First-principles data

clean TiN(100) surface, reaction NiCp2 → C10H9Ni* + H* (by C-H scission, with the H going to the surface's N; NiCp2 = bis(cyclopentadienyl)nickel), 1.16 nm² periodic slab model / optB88-vdW//r2SCAN+rVV10 (remark: not checked against measurements) / reaction energy to the adsorbed products, relative to the separated reactants -1.24 eV
clean Co(0001) surface, reaction C6H17N2Si* → CH2* + C5H15N2Si* at a full inhibitor layer of bis(dimethylamino)dimethylsilane (bound by SiMe2(NMe2)2 → SiC6H17N2* + ½ H2; 0.7 per nm²), 1.47 nm² periodic slab model / rev-vdW-DF2//r2SCAN+rVV10 (remark: r2SCAN+rVV10 missed its lab check on layers' densities and losses; the products may lie far above their lowest places) / energy change of reaction, with the products still adsorbed -0.12 eV
amorphous HfO₂ surface with an OH density of 6.7 nm⁻², reaction O-H* + HfCl4 → O-HfCl3* + HCl at a full inhibitor layer of imidazole (bound by imidazole + OH* → C3H3N2* + H2O; 3.3 per nm²), 1.19 nm² periodic slab model / optB88-vdW//r2SCAN+rVV10 (remark: not checked against measurements; one patch of a glass that a learned potential made) / reaction energy to the adsorbed products, relative to the separated reactants -1.15 eV
Mo(110) with a (2×1) overlayer of 0.5 ML O in threefold hollow sites, reaction MoCl5 → MoCl4* + Cl* at a full inhibitor layer of (dimethylamino)trimethylsilane (bound by SiMe3(NMe2) → SiC3H9* + C2H6N*; 1.1 per nm²), less one molecule per cell,, 1.82 nm² periodic slab model / r2SCAN+rVV10 (remark: not checked against measurements; other bonds change too) / reaction energy to the adsorbed products, relative to the separated reactants -4.59 eV
wurtzite CoO(0001) with 5.7 bridging OH per nm² (a model of cobalt's native oxide), reaction O-[C3H9Si]* + HfCl4 → O-HfCl3* + [C3H9Si]Cl at a full inhibitor layer of (dimethylamino)trimethylsilane (bound by SiMe3(NMe2) + H* → SiC3H9* + C2H7N; 2.8 per nm²), 1.40 nm² cell / r2SCAN+rVV10 (remark: not checked against measurements; other bonds change too) / overall energy change of reaction from isolated reactants to isolated products -1.19 eV
amorphous InGaZnO₄ surface with an OH density of 6.9 nm⁻², reaction O-H* + Hf(NEtMe)4 → O-Hf(NEtMe)3* + HNEtMe (Hf(NEtMe)4 = tetrakis(ethylmethylamido)hafnium), 2.33 nm² periodic slab model / HSE06-D3(BJ)//r2SCAN+rVV10 (remark: not checked against measurements; one patch of a glass that a learned potential made; the slab has a lower form) / reaction energy from the separated reactants to the separated products, with the surface annealed -2.87 eV
hydroxylated hexagonal La2O3(0001), with 10.0 OH per nm², reaction [C6H6N]* + HfCl4 → Cl* + [C6H6N]HfCl3 at a full inhibitor layer of aniline (bound by aniline + OH* → C6H6N* + H2O; 3.3 per nm²), 1.20 nm² cell / HSE06-D3(BJ)//r2SCAN+rVV10 (remark: not checked against measurements; in the adsorbed product the ligand only bridges to the surface; other bonds change too; the slab has a lower form; the surface has many forms, and lower ones may exist) / reaction energy to the adsorbed products, relative to the separated reactants -1.46 eV
amorphous SiO₂ surface with an OH density of 4.1 nm⁻², reaction O-H* + RuCpEt(CO)2 → O-RuEt(CO)2* + CpH (RuCpEt(CO)2 = dicarbonyl(cyclopentadienyl)(ethyl)ruthenium) at a full inhibitor layer of bis(dimethylamino)dimethylsilane (bound by SiMe2(NMe2)2 + H* → SiC4H12N* + C2H7N; 2.1 per nm²), 1.45 nm² periodic slab model / ωB97M-V//r2SCAN+rVV10 (remark: not checked against measurements; one patch of a glass that a learned potential made; the separated products may be too high; the slab has a lower form) / overall energy change of reaction from isolated reactants to isolated products 0.78 eV
hydroxylated wurtzite ZnO(0001) (5.6 bridging OH/nm²), reaction Ru(tmm)(CO)3 → Ru(tmm)(CO)2* + CO (Ru(tmm)(CO)3 = tricarbonyl(trimethylenemethane)ruthenium) at a full inhibitor layer of (dimethylamino)trimethylsilane (bound by SiMe3(NMe2) + H* → SiC3H9* + C2H7N; 2.8 per nm²), less one molecule per cell,, 1.44 nm² periodic slab model / rev-vdW-DF2//r2SCAN+rVV10 (remark: not checked against measurements; the polar slab has an unscreened field) / reaction energy to the adsorbed products, relative to the separated reactants 0.73 eV / overall energy change of reaction from isolated reactants to isolated products 0.66 eV
clean Ru(0001) surface, reaction [C4H9S]* + AlH3(NMe3) → H* + [C4H9S]AlH2(NMe3) (AlH3(NMe3) = trihydrido(trimethylamine)aluminium) at a full inhibitor layer of butanethiol (bound by BuSH → C4H9S* + ½ H2; 5.7 per nm²), 1.57 nm² periodic slab model / optB88-vdW//r2SCAN+rVV10 (remark: not checked against measurements; other bonds change too) / reaction energy to the adsorbed products, relative to the separated reactants 1.05 eV / overall energy change of reaction from isolated reactants to isolated products 1.03 eV
clean Cu(111) surface, reaction [C4H3S]* + Ru(tmm)(CO)3 → [C4H3S]Ru(tmm)(CO)2* + CO (Ru(tmm)(CO)3 = tricarbonyl(trimethylenemethane)ruthenium) at a full inhibitor layer of thiophene (bound by thiophene → C4H3S* + ½ H2; 4.7 per nm²), 1.48 nm² periodic slab model / r2SCAN+rVV10 (remark: not checked against measurements; other bonds change too) / overall energy change of reaction from isolated reactants to isolated products 1.54 eV
W native oxide, modeled as a-WO₃ with 4.1 OH/nm², reaction O-H* + Hf(NMe2)4 → O-Hf(NMe2)3* + HNMe2 (Hf(NMe2)4 = tetrakis(dimethylamido)hafnium) at a full inhibitor layer of 3-hexyne (bound by hexyne + H* → C6H11*; 2.7 per nm²), 1.46 nm² periodic slab model / rev-vdW-DF2//r2SCAN+rVV10 (remark: not checked against measurements; a surface atom is drawn up, over an unknown barrier; may be too low, as electrons probably enter the slab's coarsely sampled conduction band; one patch of a glass that a learned potential made) / reaction energy to the adsorbed products, relative to the separated reactants 1.06 eV / overall energy change of reaction from isolated reactants to isolated products 0.30 eV